First-principles data

Mg4La4BiP3O2 (Amm2)
functional: PBEsol
remark: without LO-TO splitting
highest Γ-point phonon frequency: 385 cm⁻¹

Mg4Ni3In (P4/mmm)
functional: PET-OMat-S (machine-learned potential)
bulk modulus B: 74 GPa

YGaS3 (Pnma)
functional: MACE-MPA-0+D3(BJ) (machine-learned potential)
remark: without LO-TO splitting
highest Γ-point phonon frequency: 327 cm⁻¹

K3Ba6SbAs2O3 (C2/m)
functional: r2SCAN
effective mass of electrons: 0.22 mₑ

Ho2CN2O2 (P-3m1), at 10 GPa
functional: HSE06
magnetization M: 1.14 Bohr magnetons per atom

SiSe (Cmc21)
functional: rev-vdW-DF2
cell volume per atom: 24.5 Å^3/atom

Li2Ba2AsBi (P-6m2)
functional: LDA
hole eff. mass (directional harmonic avg.): 0.218 mₑ

Cr4PdAlS8 (F-43m), parallel spins
functional: PBEsol
unit cell dimension a: 9.852 Å
density: 4.153 g cm⁻³
mean nearest-neighbor separation: 2.305 Å

CuAlBr4 (I-4)
functional: AM05
remark: doubtful
hole eff. mass (directional harmonic avg.): 4.517 mₑ

Nb6Pt7 (R-3m)
functional: PET-OMat-S (machine-learned potential)
second-order elastic constant C44: 40.02 GPa
Poisson's ratio from the Hill-averaged bulk and shear moduli: 0.340
speed of sound (longitudinal, polycrystalline): 4.712 km s⁻¹
shear sound speed (polycrystalline): 2.322 km s⁻¹
Debye temperature ΘD from the average sound velocity: 301.9 K

CsRbOsO4 (I-4)
functional: PBEsol
cell volume per atom: 26.3 Å^3/atom

Ni2AuSn4 (R-3m), +3.6% biaxial strain in the (11-20) plane, other dimensions held
functional: r2SCAN
calculated bandgap energy: 0.00 eV

CaTe2O5 (C2/c)
functional: r2SCAN
hole eff. mass (directional harmonic avg.): 2.197 mₑ

Ag2SnSe3 (Cmc21), -1.5% biaxial strain in the (001) plane
functional: r2SCAN
unit cell dimension a: 12.60 Å
cell parameter along the b axis: 7.332 Å
unit cell dimension c: 7.135 Å
density: 5.758 g cm⁻³
mean nearest-neighbor separation: 2.556 Å
shortest center-to-vertex distance in the Ag coordination polyhedron: 2.608 Å
measured: Ag2SnSe3 (cubic): density = 7.05 g/cm³ (synthesized at 6.5 GPa and 1000 C, X-ray density)

ordered Cs1.5Rb0.5Se (P-4m2)
functional: r2SCAN
hole eff. mass (directional harmonic avg.): 2.145 mₑ

Pd2Ga (C2/m)
functional: r2SCAN
average DOS within approximately ±0.2 eV of the Fermi level: 0.277 states/eV per atom
G_Hill: 42.69 GPa
modulus of elasticity (Hill average): 117.6 GPa
Poisson's ratio from the Hill-averaged bulk and shear moduli: 0.378
speed of sound (longitudinal, polycrystalline): 4.518 km s⁻¹
shear sound speed (polycrystalline): 2.004 km s⁻¹

CrGaB2O6 (R-3), 120° spiral magnetic order
functional: LDA
magnetization M: 0.00 Bohr magnetons per atom

Ga4AlB3N8 (Pmm2)
functional: r2SCAN
cell volume per atom: 9.1 Å^3/atom

RbLiWO4 (P63), fixed RbLiCrO4 cell
functional: HSE06
mean nearest-neighbor separation: 1.930 Å
mean W-site bond distance (CN = 4): 1.765 Å

NbV5C3 (P31m)
functional: PET-OMAD-S (machine-learned potential)
bulk modulus B: 211 GPa

ordered TiSe0.75Te1.25 (Cm)
functional: PET-OMAD-S (machine-learned potential)
remark: doubtful: it includes the strain energy of another functional's geometry
heat of formation: -0.75 eV/atom

rhombohedral BiFeO3, shear strain of +2.25% between the [1-100] and [0001] directions
functional: PBEsol
magnetization M: 0.00 Bohr magnetons per atom
measured: BiFeO3 (perovskite): saturation moment per atom = 0.01 μB (in a saturating field, 5 K, weak ferromagnetism of canted antiferromagnet, epitaxial film, SQUID magnetometry)

ordered CsAlSe1.5S0.5 (Pm)
functional: TPSSh
E_onset (α = 10 μm⁻¹): 4.933 eV
reflectance at 589 nm: 11.37 %
optical constant n at 589 nm: 2.017
optical extinction coefficient at a wavelength of 589 nm: 0.000
optical constant n at 193 nm: 2.709
optical extinction coefficient at a wavelength of 193 nm: 1.232

In2GeS5 (P1)
functional: PBEsol
heat of formation: -0.41 eV/atom